a-InGaO (In:Ga = 1:2), H atom (of a hydroxyl; nearest O at 0.978 and 2.08 Å; its O has Ga at 1.96 Å (which has 5 O), In at 2.17 Å (4 O)) at interstitial H (charge -1; as a hydroxyl; nearest metals Ga at 2.4 Å, In at 2.8 Å, Ga at 2.9 Å, Ga at 3.1 Å and Ga at 3.4 Å) | HSE06 on r²SCAN geometries (remark: such values missed their lab check, which had only other elements; a learned potential made the glass; metals trap two of the electrons, and in HSE06 such forms are almost never as stable as charge +1) | quadrupolar coupling C_Q(²H) 0.262 MHz | quadrupolar asymmetry 0.07
amorphous InGaZnO_x (In/Ga/Zn molar ratio 1/1/4), H atom (neighbours Zn at 1.63 Å (which has 3 O), Zn at 1.67 Å (3 O); nearest O at 2.41 and 2.85 Å) at an O vacancy with one H 3.4 Å away (charge -1; as H on metal; the missing O was bonded to 1 Ga and 2 Zn; the metals nearest to the vacant site are Zn at 1.6 Å, Zn at 1.7 Å, Zn at 2.1 Å, Zn at 2.2 Å and Zn at 3.3 Å) | HSE06 on r²SCAN geometries (remark: such values missed their lab check, which had only other elements; a learned potential made the glass; it may ionize in a larger cell; metals trap two of the electrons, and in HSE06 such forms are almost never as stable as charge +1; includes a lasting rearrangement of the glass) | quadrupolar coupling C_Q(²H) 0.082 MHz | quadrupolar asymmetry 0.20
amorphous InGaZnO_x (In/Ga/Zn molar ratio 2/1/2), H atom (neighbours Zn at 1.63 Å (which has 3 O), In at 1.88 Å (5 O); nearest O at 2.56 and 2.63 Å) at an O vacancy holding one H (charge +1; as H on metal; the missing O was bonded to 3 In and 1 Zn; nearest metals In at 1.8 Å, Zn at 2.0 Å, In at 2.2 Å, Ga at 3.5 Å and Zn at 3.7 Å) | LAK on r²SCAN geometries (remark: such values missed their lab check, which had only other elements; a learned potential made the glass; includes a lasting rearrangement of the glass) | quadrupolar coupling C_Q(²H) 0.084 MHz | quadrupolar asymmetry 0.23
amorphous InGaZnO_x (In/Ga/Zn molar ratio 2/1/3), H atom (neighbours Zn at 1.65 Å (which has 3 O), Zn at 1.73 Å (4 O); nearest O at 2.20 and 2.61 Å) at interstitial H (charge -1; as H on metal; nearest metals Zn at 1.6 Å, Zn at 1.7 Å, Ga at 2.5 Å, Zn at 2.5 Å and Ga at 3.0 Å) | LAK on r²SCAN geometries (remark: such values missed their lab check, which had only other elements; a learned potential made the glass; usually not the lowest form at this charge) | quadrupolar coupling C_Q(²H) 0.043 MHz | quadrupolar asymmetry 0.80
amorphous InGaZnO_x (In/Ga/Zn molar ratio 1/3/6), H atom (of a hydroxyl; nearest O at 0.989 and 1.76 Å; its O has Zn at 2.02 Å (which has 4 O), Zn at 2.08 Å (4 O), In at 2.46 Å (5 O)) at interstitial H (charge +1; as a hydroxyl; nearest metals Zn at 2.2 Å, Zn at 2.4 Å, Ga at 2.4 Å, In at 2.7 Å and Zn at 2.8 Å) | HSE06 on r²SCAN geometries (remark: such values missed their lab check, which had only other elements; a learned potential made the glass) | quadrupolar coupling C_Q(²H) 0.225 MHz | quadrupolar asymmetry 0.04
a-GaZnO (Ga:Zn = 1:2), H atom (of a hydroxyl; nearest O at 0.982 and 1.80 Å; its O has Ga at 1.92 Å (which has 4 O), Zn at 2.03 Å (4 O), Zn at 2.25 Å (5 O)) at an O vacancy holding two H (charge +2; as one H on metal and a hydroxyl; the missing O was bonded to 4 Zn; nearest metals Zn at 1.8 Å, Zn at 1.9 Å, Zn at 2.1 Å, Zn at 2.4 Å and Zn at 3.4 Å) | HSE06 on r²SCAN geometries (remark: such values missed their lab check, which had only other elements; a learned potential made the glass) | quadrupolar coupling C_Q(²H) 0.237 MHz | quadrupolar asymmetry 0.08
amorphous In-Ga-Zn oxide (In:Ga:Zn = 10:1:1), H atom (of a hydroxyl; nearest O at 0.977 and 1.91 Å; its O has In at 2.23 Å (which has 6 O), In at 2.26 Å (6 O), In at 2.48 Å (6 O)) at interstitial H (charge -1; as a hydroxyl; nearest metals In at 2.4 Å, In at 2.7 Å, In at 2.8 Å, Ga at 2.9 Å and In at 3.4 Å) | LAK on r²SCAN geometries (remark: such values missed their lab check, which had only other elements; a learned potential made the glass; the structure isn't a minimum in HSE06; it may ionize in a larger cell; metals trap two of the electrons, and in HSE06 such forms are almost never as stable as charge +1; includes a lasting rearrangement of the glass) | quadrupolar coupling C_Q(²H) 0.260 MHz | quadrupolar asymmetry 0.03
amorphous InGaZnO_x (In/Ga/Zn molar ratio 3/1/1), H atom (of a hydroxyl; nearest O at 0.984 and 1.82 Å; its O has Ga at 2.07 Å (which has 5 O), Ga at 2.23 Å (6 O), In at 2.26 Å (6 O)) at interstitial H (charge -1; as a hydroxyl; nearest metals Ga at 2.5 Å, In at 2.7 Å, Ga at 2.7 Å, In at 2.9 Å and Ga at 3.1 Å) | LAK on r²SCAN geometries (remark: such values missed their lab check, which had only other elements; a learned potential made the glass; it may ionize in a larger cell; metals trap two of the electrons, and in HSE06 such forms are almost never as stable as charge +1; includes a lasting rearrangement of the glass) | quadrupolar coupling C_Q(²H) 0.234 MHz | quadrupolar asymmetry 0.02
amorphous InGaZnO_x (In/Ga/Zn molar ratio 2/3/1), H atom (neighbours Ga at 1.70 Å (which has 4 O), In at 2.16 Å (5 O); nearest O at 2.48 and 2.48 Å) at interstitial H (charge -1; as H on metal; nearest metals Ga at 1.7 Å, In at 2.2 Å, Ga at 2.8 Å, Zn at 2.9 Å and In at 3.0 Å) | HSE06 on r²SCAN geometries (remark: such values missed their lab check, which had only other elements; a learned potential made the glass; usually not the lowest form at this charge; includes a lasting rearrangement of the glass) | quadrupolar coupling C_Q(²H) 0.065 MHz | quadrupolar asymmetry 0.07
amorphous InGaZnO_x (In/Ga/Zn molar ratio 1/4/1), H atom (neighbours Zn at 1.64 Å (which has 3 O), Ga at 1.83 Å (5 O); nearest O at 2.48 and 2.50 Å) at interstitial H (charge -1; as H on metal; nearest metals Zn at 1.6 Å, Ga at 1.8 Å, Ga at 2.4 Å, Ga at 2.8 Å and Ga at 2.9 Å) | LAK on r²SCAN geometries (remark: such values missed their lab check, which had only other elements; a learned potential made the glass; usually not the lowest form at this charge; includes a lasting rearrangement of the glass) | quadrupolar coupling C_Q(²H) 0.048 MHz | quadrupolar asymmetry 0.69
a-InGaO (In:Ga = 2:1), H atom (neighbours Ga at 1.77 Å (which has 4 O), Ga at 1.79 Å (4 O); nearest O at 2.60 and 2.70 Å) at an O vacancy holding one H (charge +1; as H on metal; the missing O was bonded to 1 In and 2 Ga; nearest metals Ga at 1.8 Å, Ga at 2.0 Å, In at 2.6 Å, In at 3.3 Å and In at 3.3 Å) | HSE06 on r²SCAN geometries (remark: such values missed their lab check, which had only other elements; a learned potential made the glass) | quadrupolar coupling C_Q(²H) 0.072 MHz | quadrupolar asymmetry 0.08
a-GaZnO (Ga:Zn = 1:5), H atom (neighbours Zn at 1.54 Å (which has 3 O), Zn at 2.02 Å (4 O); nearest O at 2.48 and 2.58 Å) at interstitial H (charge -1; as H on metal; nearest metals Zn at 1.5 Å, Zn at 2.0 Å, Zn at 2.7 Å, Zn at 2.8 Å and Zn at 3.0 Å) | LAK on r²SCAN geometries (remark: such values missed their lab check, which had only other elements; a learned potential made the glass; usually not the lowest form at this charge) | quadrupolar coupling C_Q(²H) 0.084 MHz | quadrupolar asymmetry 0.01
a-InZnO (In:Zn = 2:1), H atom (of a hydroxyl; nearest O at 0.967 and 2.71 Å; its O has Zn at 2.02 Å (which has 4 O), Zn at 2.09 Å (4 O), In at 2.33 Å (6 O)) at interstitial H (charge +1; as a hydroxyl; nearest metals Zn at 2.4 Å, Zn at 2.5 Å, Zn at 2.5 Å, In at 2.8 Å and Zn at 2.9 Å) | HSE06 on r²SCAN geometries (remark: such values missed their lab check, which had only other elements; a learned potential made the glass) | quadrupolar coupling C_Q(²H) 0.305 MHz | quadrupolar asymmetry 0.01
a-InGaO (In:Ga = 1:1), H atom (neighbours In at 1.80 Å (which has 5 O), In at 2.12 Å (5 O); nearest O at 2.60 and 2.60 Å) at interstitial H (charge -1; as H on metal; nearest metals In at 1.8 Å, In at 2.1 Å, In at 3.1 Å, Ga at 3.3 Å and Ga at 3.3 Å) | r2SCAN (remark: such values missed their lab check, which had only other elements; a learned potential made the glass; usually not the lowest form at this charge; includes a lasting rearrangement of the glass) | quadrupolar coupling C_Q(²H) 0.066 MHz | quadrupolar asymmetry 0.10
amorphous-phase InGaZnO4, H atom (neighbours Zn at 1.62 Å (which has 3 O), In at 1.91 Å (4 O); nearest O at 2.45 and 2.58 Å) at an O vacancy with one H 4.0 Å away (charge -1; as H on metal; the missing O was bonded to 1 In, 1 Ga and 1 Zn; the metals nearest to the vacant site are Ga at 1.4 Å, In at 1.7 Å, Zn at 2.2 Å, Zn at 3.3 Å and In at 3.5 Å) | LAK on r²SCAN geometries (remark: such values missed their lab check, which had only other elements; a learned potential made the glass; metals trap two of the electrons, and in HSE06 such forms are almost never as stable as charge +1) | quadrupolar coupling C_Q(²H) 0.096 MHz | quadrupolar asymmetry 0.02
a-GaZnO (Ga:Zn = 2:1), H atom (of a hydroxyl; nearest O at 0.970 and 2.28 Å; its O has Zn at 2.03 Å (which has 4 O), Ga at 2.04 Å (5 O), Zn at 2.15 Å (4 O)) at interstitial H (charge -1; as a hydroxyl; nearest metals Ga at 2.4 Å, Zn at 2.4 Å, Zn at 2.5 Å, Ga at 3.0 Å and Ga at 3.4 Å) | r2SCAN (remark: such values missed their lab check, which had only other elements; a learned potential made the glass; metals trap two of the electrons; includes a lasting rearrangement of the glass) | quadrupolar coupling C_Q(²H) 0.287 MHz | quadrupolar asymmetry 0.04
amorphous-phase Ga2O3, H atom (of a hydroxyl; nearest O at 1.009 and 1.62 Å; its O has Ga at 1.86 Å (which has 4 O), Ga at 1.95 Å (5 O)) at interstitial H (charge +1; as a hydroxyl; nearest metals Ga at 2.4 Å, Ga at 2.4 Å, Ga at 2.6 Å, Ga at 2.7 Å and Ga at 3.4 Å) | HSE06 on r²SCAN geometries (remark: such values missed their lab check, which had only other elements; a learned potential made the glass) | quadrupolar coupling C_Q(²H) 0.174 MHz | quadrupolar asymmetry 0.08
a-InZnO (In:Zn = 1:5), H atom (of a hydroxyl; nearest O at 0.994 and 1.62 Å; its O has Zn at 1.92 Å (which has 4 O), Zn at 1.93 Å (3 O)) at interstitial H (charge -1; as a hydroxyl; nearest metals Zn at 2.5 Å, Zn at 2.5 Å, Zn at 2.5 Å, Zn at 2.6 Å and Zn at 3.1 Å) | HSE06 on r²SCAN geometries (remark: such values missed their lab check, which had only other elements; a learned potential made the glass; it may ionize in a larger cell; metals trap two of the electrons, and in HSE06 such forms are almost never as stable as charge +1) | quadrupolar coupling C_Q(²H) 0.202 MHz | quadrupolar asymmetry 0.09
amorphous InGaZnO_x (In/Ga/Zn molar ratio 1/2/1), H atom (neighbours Ga at 1.60 Å (which has 3 O), Zn at 1.99 Å (4 O); nearest O at 2.63 and 2.73 Å) at an O vacancy holding one H (charge +1; as H on metal; the missing O was bonded to 2 Ga and 1 Zn; nearest metals Ga at 1.7 Å, Zn at 2.2 Å, Ga at 2.9 Å, Ga at 3.0 Å and Zn at 3.3 Å) | HSE06 on r²SCAN geometries (remark: such values missed their lab check, which had only other elements; a learned potential made the glass; includes a lasting rearrangement of the glass) | quadrupolar coupling C_Q(²H) 0.076 MHz | quadrupolar asymmetry 0.10
amorphous InGaZnO_x (In/Ga/Zn molar ratio 2/1/1), H atom (neighbours Zn at 1.85 Å (which has 4 O), In at 2.02 Å (5 O), Zn at 2.10 Å (4 O); nearest O at 2.47 and 2.49 Å) at an O vacancy with one H 2.6 Å away (charge -1; as H on metal; the missing O was bonded to 1 In, 1 Ga and 2 Zn; the metals nearest to the vacant site are Ga at 1.6 Å, In at 1.7 Å, Zn at 2.2 Å, Zn at 2.3 Å and Zn at 3.6 Å) | r2SCAN (remark: such values missed their lab check, which had only other elements; a learned potential made the glass; metals trap two of the electrons, and in HSE06 such forms are almost never as stable as charge +1) | quadrupolar coupling C_Q(²H) 0.029 MHz | quadrupolar asymmetry 0.37
amorphous-phase In2O3, H atom (neighbours In at 1.85 Å (which has 5 O), In at 2.02 Å (5 O); nearest O at 2.58 and 2.62 Å) at an O vacancy holding one H (charge +1; as H on metal; the missing O was bonded to 4 In; nearest metals In at 2.3 Å, In at 2.4 Å, In at 2.5 Å, In at 2.5 Å and In at 3.0 Å) | LAK on r²SCAN geometries (remark: such values missed their lab check, which had only other elements; a learned potential made the glass) | quadrupolar coupling C_Q(²H) 0.065 MHz | quadrupolar asymmetry 0.11
a-InZnO (In:Zn = 1:2), H atom (of a hydroxyl; nearest O at 0.965 and 2.73 Å; its O has Zn at 2.05 Å (which has 4 O), In at 2.14 Å (5 O)) at interstitial H (charge -1; as a hydroxyl; nearest metals Zn at 2.7 Å, In at 2.7 Å, Zn at 2.8 Å, Zn at 3.1 Å and Zn at 3.1 Å) | LAK on r²SCAN geometries (remark: such values missed their lab check, which had only other elements; a learned potential made the glass; it may ionize in a larger cell; metals trap two of the electrons, and in HSE06 such forms are almost never as stable as charge +1; includes a lasting rearrangement of the glass) | quadrupolar coupling C_Q(²H) 0.312 MHz | quadrupolar asymmetry 0.06
amorphous Ga-Zn oxide (Ga:Zn = 5:1), H atom (of a hydroxyl; nearest O at 0.967 and 2.25 Å; its O has Ga at 1.89 Å (which has 4 O), Ga at 2.10 Å (6 O)) at interstitial H (charge -1; as a hydroxyl; nearest metals Ga at 2.4 Å, Ga at 2.5 Å, Ga at 2.8 Å, Ga at 3.0 Å and Ga at 3.2 Å) | r2SCAN (remark: such values missed their lab check, which had only other elements; a learned potential made the glass; metals trap two of the electrons; includes a lasting rearrangement of the glass) | quadrupolar coupling C_Q(²H) 0.294 MHz | quadrupolar asymmetry 0.08
a-InGaO (In:Ga = 1:5), H atom (neighbours Ga at 1.59 Å (which has 3 O); nearest O at 2.59 and 2.69 Å) at an O vacancy holding one H (charge +1; as H on metal; the missing O was bonded to 4 Ga; nearest metals Ga at 1.9 Å, Ga at 2.2 Å, Ga at 2.3 Å, Ga at 2.5 Å and Ga at 3.3 Å) | LAK on r²SCAN geometries (remark: such values missed their lab check, which had only other elements; a learned potential made the glass) | quadrupolar coupling C_Q(²H) 0.076 MHz | quadrupolar asymmetry 0.11
a-GaZnO (Ga:Zn = 1:1), H atom (neighbours Ga at 1.53 Å (which has 3 O); nearest O at 2.16 and 2.76 Å) at an O vacancy with one H 3.9 Å away (charge -1; as H on metal; the missing O was bonded to 3 Ga; the metals nearest to the vacant site are Ga at 1.3 Å, Ga at 1.5 Å, Zn at 1.8 Å, Zn at 3.2 Å and Zn at 3.3 Å) | HSE06 on r²SCAN geometries (remark: such values missed their lab check, which had only other elements; a learned potential made the glass; metals trap two of the electrons) | quadrupolar coupling C_Q(²H) 0.079 MHz | quadrupolar asymmetry 0.03
a-InZnO (In:Zn = 5:1), H atom (of a hydroxyl; nearest O at 1.016 and 1.62 Å; its O has Zn at 2.09 Å (which has 4 O), In at 2.19 Å (5 O), In at 2.28 Å (5 O)) at interstitial H (charge -1; as a hydroxyl; nearest metals Zn at 2.5 Å, In at 2.7 Å, In at 2.9 Å, In at 2.9 Å and In at 3.1 Å) | LAK on r²SCAN geometries (remark: such values missed their lab check, which had only other elements; a learned potential made the glass; it may ionize in a larger cell; metals trap two of the electrons, and in HSE06 such forms are almost never as stable as charge +1; includes a lasting rearrangement of the glass) | quadrupolar coupling C_Q(²H) 0.163 MHz | quadrupolar asymmetry 0.03
amorphous InGaZnO_x (In/Ga/Zn molar ratio 3/1/2), H atom (neighbours In at 1.86 Å (which has 4 O), In at 2.02 Å (5 O); nearest O at 2.75 and 2.78 Å) at an O vacancy holding two H (charge 0; as two H on metals; the missing O was bonded to 2 In, 1 Ga and 1 Zn; nearest metals In at 2.0 Å, In at 2.2 Å, Ga at 2.3 Å, Zn at 2.8 Å and Ga at 3.3 Å) | LAK on r²SCAN geometries (remark: such values missed their lab check, which had only other elements; a learned potential made the glass; includes a lasting rearrangement of the glass) | quadrupolar coupling C_Q(²H) 0.057 MHz | quadrupolar asymmetry 0.20